Crystal	Space group	System	Method	out-of-plane strain normal to (0001) [%]
rhombohedral Sb2Se2Te	R-3m	-1% isotropic strain within the (0001) plane	PBE+D3(BJ)	1.079
rh-In2O3	-	+1% isotropic strain within the (0001) plane	DFT-PBE	-0.981
trigonal AgAuCuSn	P3m1	-2% isotropic strain within the (0001) plane	DFT-r2SCAN	2.136
Nb7Co6 μ phase	-	+1.5% isotropic strain within the (0001) plane	DFT-PBE	-1.162
trigonal In8N5P3	P3m1	-3% isotropic strain within the (0001) plane	DFT-PBE	2.140
LaYB6C6	R3m	+2% biaxial strain in the (0001) plane	DFT-PBEsol	-2.129
rhombohedral Sc2AlBiO6	R3	+1% isotropic strain within the (0001) plane	DFT-PBEsol	-0.913
trigonal HfPtSe3Te	P3m1	-2% isotropic strain within the (0001) plane	PBE+D3(BJ)	1.718
trigonal VSn2S3Se3	P3m1	-1% isotropic strain within the (0001) plane	PBE+D3(BJ)	0.927
trigonal InGa3Al2N6	P3m1	-2.25% isotropic strain within the (0001) plane	DFT-PBEsol	1.194
trigonal InGaPAs	P3m1	+1.2% isotropic strain within the (0001) plane	DFT-PBEsol	-0.567
1T-HfS2	P-3m1	-3% isotropic strain within the (0001) plane	PBE+D3(BJ)	1.049
Y3Sc2InN6	P3m1	+0.5% biaxial strain in the (0001) plane	DFT-PBE	-0.247
BaMo6S8	R-3	-0.8% biaxial strain in the (0001) plane	DFT-PBEsol	0.301
rhombohedral InGaAl3As5	R3m	+1.5% isotropic strain within the (0001) plane	DFT-PBE	-0.715
trigonal HfMoCN	P3m1	+1.5% isotropic strain within the (0001) plane	DFT-PBEsol	-0.825
trigonal ordered Cd0.5Zn0.5S	P3m1	+1.5% isotropic strain within the (0001) plane	DFT-PBE	-1.040
rhombohedral PrTiO3	R-3c	+1% isotropic strain within the (0001) plane	DFT-PBE	-0.899
Co3InPbS2	R-3m	-4.5% biaxial strain in the (0001) plane	DFT-PBEsol	2.868
trigonal MgCd2Zn3O6	P3m1	+2% isotropic strain within the (0001) plane	DFT (LDA)	-2.089
Pt3Se4Te2	P3m1	+2% biaxial strain in the (0001) plane	rev-vdW-DF2	-2.794
trigonal HfAsI	P3m1	-2% isotropic strain within the (0001) plane	PBE+D3(BJ)	0.720
SiGe	P3m1	+1.2% biaxial strain in the (0001) plane	DFT-PBEsol	-0.487
rhombohedral HfZrCN	R3m	+1% isotropic strain within the (0001) plane	DFT-PBE	-0.604
trigonal Ga5AlN5P	P3m1	+3% isotropic strain within the (0001) plane	DFT-PBE	-1.412
hexagonal ordered MnSe0.5Te0.5	P-6m2	+0.8% isotropic strain within the (0001) plane	DFT-PBE	-0.622
hexagonal ordered Ta0.25Nb0.75N	P-6m2	-0.75% isotropic strain within the (0001) plane	DFT-PBE	0.272
trigonal PbSi4C4Sn	P3m1	+2.4% isotropic strain within the (0001) plane	rev-vdW-DF2	-0.333
β-InSe	-	-3% isotropic strain within the (0001) plane	PBE+D3(BJ)	1.788
rhombohedral ScBi2FeO6	R3	-0.5% isotropic strain within the (0001) plane	DFT-PBEsol	0.455
trigonal In3Al3N5P	P3m1	+0.75% isotropic strain within the (0001) plane	DFT-r2SCAN	-0.457
WC-type NbN	-	-0.5% isotropic strain within the (0001) plane	DFT-PBE	0.176